DFT results

Calculations on the Ni-W-Mo compound NiWMo2 in Cmm2, orthorhombic (uniaxial strain ε = -0.8% along [100]) with PBE yield a density of states within about 0.2 eV of the Fermi level of 0.769 states/eV per atom, a mean Fermi velocity of 4.673 10⁵ m/s, an energy relative to the unstrained cell of 0.558 meV/atom and a uniaxial stress, positive in tension of -1.692 GPa. Calculations on gallium ruthenium carbide (GaRu3C) in Pm-3m, cubic with r²SCAN yield a density of states within about 0.2 eV of the Fermi level of 0.870 states/eV per atom. Calculations on strontium titanium ruthenium oxide (Sr2TiRuO6) in I4/m, tetragonal (ε_biax = +1% in the (100) plane, all other strains zero) with PBE yield a density of states within about 0.2 eV of the Fermi level of 0.599 states/eV per atom, an energy relative to the unstrained cell of 2.769 meV/atom and a mean in-plane stress, positive in tension of 3.857 GPa. With PBE, we obtain for the Sm-Ag-Ga compound SmAgGa3 in I-4m2, tetragonal a density of states within about 0.2 eV of the Fermi level of 1.807 states/eV per atom, a spin polarisation near the Fermi level of 81.31 % and a largest spin moment on one atom of 5.449 μB. Calculations on platinum silicide (Pt2Si3) in P63/mmc, hexagonal ((0001) biaxial strain, ε = -2.25%) with LAK yield a density of states within about 0.2 eV of the Fermi level of 0.251 states/eV per atom. Calculations on ZnSiSb2 in P3m1, trigonal with PBE yield a density of states within about 0.2 eV of the Fermi level of 0.308 states/eV per atom and a mean Fermi velocity of 3.857 10⁵ m/s. With PBEsol, we obtain for the Fe-Co compound FeCo5 in Cm, monoclinic (+5.4% shear deformation between [001] and [010]) a density of states within about 0.2 eV of the Fermi level of 0.950 states/eV per atom, a spin polarisation near the Fermi level of -53.48 %, a largest spin moment on one atom of 2.411 μB, an energy relative to the unstrained cell of 8.084 meV/atom and a shear stress of 4.454 GPa. Calculations on the W-Mo compound W5Mo in Cmmm, orthorhombic (uniaxial strain ε = -2% along [100]) with PBE (remark: doubtful: the k-mesh, or the interpolation on it, may be too coarse) yield a density of states within about 0.2 eV of the Fermi level of 0.511 states/eV per atom. Calculations on CuScAsCl in R3m, rhombohedral with r²SCAN+rVV10 yield a density of states within about 0.2 eV of the Fermi level of 0.852 states/eV per atom and a mean Fermi velocity of 2.636 10⁵ m/s. With rev-vdW-DF2, we obtain for InBNBi in Cm, monoclinic a density of states within about 0.2 eV of the Fermi level of 0.335 states/eV per atom and a mean Fermi velocity of 6.863 10⁵ m/s. Calculations on the Pd-Ni-V compound PdNiV in P4/nmm, tetragonal with r²SCAN yield a density of states within about 0.2 eV of the Fermi level of 0.847 states/eV per atom, a spin polarisation near the Fermi level of 58.60 % and a largest spin moment on one atom of 1.427 μB. Calculations on Sn2Zn3As2O2 in I4/mmm, tetragonal with r²SCAN (remark: doubtful) yield a density of states within about 0.2 eV of the Fermi level of 0.039 states/eV per atom. Calculations on a sheet of Ti2Te2P with WC yield a density of states within about 0.2 eV of the Fermi level of 0.457 states/eV per atom. Calculations on bcc W with RPBE yield a density of states within about 0.2 eV of the Fermi level of 0.449 states/eV per atom and a mean Fermi velocity of 7.917 10⁵ m/s. With PBE, we obtain for iron cobalt nitride (Fe2Co2N) in P4/mmm, tetragonal (ε_biax = +1.6% in the (001) plane, all other strains zero) a density of states within about 0.2 eV of the Fermi level of 0.919 states/eV per atom, a spin polarisation near the Fermi level of -62.46 %, a largest spin moment on one atom of 2.304 μB, an energy relative to the unstrained cell of 7.431 meV/atom and a mean in-plane stress, positive in tension of 6.761 GPa. With PBEsol+D3(BJ), we obtain for Au in Fm-3m, cubic a density of states within about 0.2 eV of the Fermi level of 0.279 states/eV per atom and a mean Fermi velocity of 13.51 10⁵ m/s.